DFT results

## Zn2Ti3O8 (space group P4332), interstitial O
r2SCAN with HSE06 band edges results
zero-phonon line for hole capture in charge state -2: 2.63 eV
reorganisation energy λ for hole capture by a centre of charge -2: 1.33 eV
mean phonon energy ħω for hole capture at q = -2: 34 meV
Huang–Rhys factor (lower bound) for hole capture in the -2 charge state: 39.3
classical activation energy for non-radiative capture of a hole by the defect with charge -2: 0.32 eV
emission peak energy for radiative hole capture in charge state -2: 1.30 eV

## (001)-oriented monoclinic Pd3Te4 surface (space group #12), Pd-terminated, with Te beneath and, on the other side, Te-terminated, with Pd beneath
r2SCAN results
avg. surface energy γs: 0.55 J/m2
average isotropic surface stress (positive = tensile): 1.1 N/m

## monoclinic ZrO2, Cl_{O} defect, site 4e at 0.43 0.17 0.66
r2SCAN with HSE06 band edges results
number of singly occupied orbitals in the +1 charge state: 0.00
number of singly occupied orbitals in the 0 charge state: 1
number of singly occupied orbitals in the -1 charge state: 0.00

## CaF2 (space group Fm-3m), La on Ca's site next to a vacancy of Ca
HSE06 results
defect magnetic moment μ in the q = 0 state: 1 μ_B
defect magnetic moment μ in the q = -1 state: 0 μ_B